DFT results

[PBE] HfSi₃C₄ (#6), under 3 GPa pressure: DOS near EF (about ±0.2 eV) = 0.228 states/eV per atom